Computed values

According to r2SCAN meta-GGA, Cu_Si at the coincidence-site-lattice interface between Si-terminated NiSi₂(111) and Ti-terminated TiN(111) (solute coverage 1 atom per 0.88 nm², 7:12 coincidence cell, 10.9° rotation, TiN strained -2.8% and -2.8%) (remark: not checked against measurements; an idealized interface, with no sites tried inside the TiN) has an impurity segregation energy at the most favourable site with respect to a substitutional lattice site in bulk NiSi₂ (negative = exothermic) of 0.49 eV. At the DD-r2SCAN level, an Ag atom occupying a Zn lattice site complexed with H in an interstitial position (Ag_Zn–Hᵢ) in zinc-blende ZnS (lowest-energy structure taken separately for each charge) (remark: not checked against measurements) shows an E(+/0) - E_VBM of 0.26 eV, a pressure coefficient of the (+1/0) transition level relative to the valence band maximum of -11 meV/GPa and a pressure derivative of the (+1/0) level depth below the conduction-band minimum of 73 meV/GPa. According to r2SCAN on HSE06 geometries, a B atom occupying a Ga lattice site complexed with an O atom occupying an As lattice site (B_Ga–O_As) in zinc-blende GaAs in F-43m (charge 0, spin 1/2, about C3v symmetry, nucleus: Ga with 4 As at 2.45 to 2.47 Å, 3.61 Å from the atom with the most spin, mean of 3 alike) (remark: this charge is never the stable one; the isotropic part lacks core polarization; in a test radical the isotropic part was over 25% off the all-electron value) has an A_iso(⁶⁹Ga) of 299 MHz and a ⁶⁹Ga anisotropic hyperfine parameter b (A∥ = a + 2b) of 8.89 MHz. At the PBE0-D3(BJ)/SMD//B3LYP-D4 level, the aqueous cleavage of the Si-Sb bond of Si(OH)3-SbH2 (a cluster model of antimony-doped silicon) by F⁻ (3 further explicit waters, etchant at 1 mol/L, associative path) (remark: this method missed its lab check) shows a ΔG of the reactant complex vs. separated reactants (25 °C) of 14.2 kJ mol⁻¹, a G_rel of the 1st TS (forming Si–F bond, 25 °C, zero at separated reactants) of 44.5 kJ mol⁻¹, a free energy of intermediate 1 (adduct) at 25 °C with respect to the separated reactants of 19.2 kJ mol⁻¹, a relative free energy of the bond-cleaved second intermediate bearing a new group on its center (25 °C, sum of isolated reactants set to zero) of -17.3 kJ mol⁻¹, a G_rel of the 3rd TS (H transfer, T = 25 °C, zero at separated reactants) of 7.4 kJ mol⁻¹ and a relative free energy of the product complex (PC) at 25 °C, with the sum of the isolated reactants set to zero of -48.5 kJ mol⁻¹. According to optB86b-vdW on r2SCAN geometries, Ca diffusion by exchange with a vacancy in MoC in P-6m2 (on the Mo sublattice, in a pair with one Mo vacancy) (remark: not checked against measurements; activation energies built on it missed their lab check) has a migration barrier within the (001) plane of 3.95 eV, an upper bound on the migration barrier for three-dimensional diffusion of 4.05 eV and an energy of the highest solute–vacancy exchange transition state above the lowest-energy solute–vacancy pair of 1.25 eV. At the HSE06 ΔSCF level, an O atom (bonded to 2 Hf at 2.03 to 2.04 Å and 1 Zn at 2.07 Å; 2.4 Å from the defect's centre; 1.5 Å into the amorphous HfO2 from the interface) at an O vacancy with added NH (charge 0; 0.1 Å into the amorphous In3GaZn2O8 from the interface) in a stack of amorphous In₃GaZn₂O₈ with an amorphous HfO₂ overlayer (remark: atoms' shifts narrowly missed their lab check; one small model of the interface; a lower structure may be missing) shows an O 1s BE shift vs. the same atom without the defect of -0.06 eV. At the r2SCAN meta-GGA level, a Zn atom (neighbours O at 1.87, 1.89 and 1.94 Å; nearest metal Ga at 2.65 Å; 2.23 Å from the defect) at an O vacancy (charge +2; the missing O was bonded to 1 In and 2 Zn; nearest metals Zn at 1.9 Å, Zn at 2.2 Å, Zn at 2.6 Å, In at 3.0 Å and In at 3.4 Å) in amorphous In-Ga-Zn oxide (In:Ga:Zn = 1:1:4) (remark: not checked against measurements; a learned potential made the glass; without the cell's charged background, about 0.2 eV higher per unit of positive charge; with the core hole its sign may differ) shows an initial-state chemical shift of the Zn 1s binding energy from its mean in the defect-free film of 1.02 eV and a defect-induced initial-state shift in the Zn 1s binding energy of the same atom of 0.86 eV. At the rev-vdW-DF2 level, Ni(iPr-dad)2 adsorbed on Ni/Si-terminated NiSi(111) precovered with 0.6 iPr-dad per nm² (1.54 nm² cell, iPr-dad: 1,4-diisopropyl-1,4-diazabutadiene) (remark: the layer rearranges into a higher form than its reference, and a lower one may exist) shows a d_min(C–Si), adsorbate C to surface Si of 2.03 angstrom, a d_min(N–Si), adsorbate N to surface Si of 1.91 angstrom, a r_max(C–C), adsorbate-internal bonds of 1.54 angstrom, a length of the longest Ni-N bond within the adsorbed species of 2.18 angstrom and a length of the longest C-N bond within the adsorbed species of 1.52 angstrom. According to r2SCAN meta-GGA, an O atom (bonded to 1 In, 1 Ga and 2 Zn; 2.54 Å from the defect) at an O vacancy (charge +2; the missing O was bonded to 2 Ga and 2 Zn; nearest metals Ga at 2.1 Å, Zn at 2.2 Å, Zn at 2.3 Å, Ga at 2.4 Å and In at 3.4 Å) in a-InGaZnO₄ obtained at a quenching rate of 3 K ps⁻¹ (remark: such values missed their lab check; a learned potential made the glass) has a ¹⁷O C_Q of 0.84 MHz and an EFG asymmetry parameter η of 0.60. According to PBEsol + non-self-consistent spin-orbit coupling on rescaled r2SCAN geometries, a freestanding 0.71-nm-thick (111)-oriented thin film of Au in Fm-3m (3 atomic planes, ordered array of 6.8 Cl adatoms per nm² on the upper surface, at 300 K, current flow in the [1-21] direction) (remark: not checked against measurements; the adsorbed atoms are so close that they probably repel and overlap) has a G_ball/W of 7.24 G₀/nm, a Sharvin conductance per unit cross section G_Sh/A of 0.794 ×10¹⁵ S/m², a ballistic conductance per unit area relative to bulk of 0.898, a conductivity relative to bulk at the same constant relaxation time of 0.656 and a ballistic conductance normalized to the clean-film value in the same crystallographic direction of 0.863. According to optB86b-vdW on r2SCAN geometries, Mg migration by the vacancy mechanism in Ti5Si3 in P63/mcm (on Ti's site, paired with a vacancy of Ti, rich limits set by the pure elements or spontaneous vacancies, ignoring other compounds) (remark: the same calculation in r2SCAN missed its lab check; a structure wasn't relaxed in its final electronic state; diffusion in real samples may be far faster) has an activation energy of diffusion with equilibrium vacancies, Ti-rich of 5.42 eV and an activation energy of diffusion with equilibrium vacancies, Si-rich of 4.18 eV. At the r2SCAN+rVV10//rev-vdW-DF2 level, HF adsorbed on Si-terminated HfSi(210) (axes b < c < a) (remark: the same calculation in rev-vdW-DF2 missed its lab check on binding energies) shows a Gibbs adsorption energy within the harmonic approximation at 200 °C and 10 Pa of 0.27 eV, a Gibbs adsorption energy within the harmonic approximation at 300 °C and 10 Pa of 0.48 eV and a Gibbs adsorption energy within the harmonic approximation at 400 °C and 10 Pa of 0.70 eV.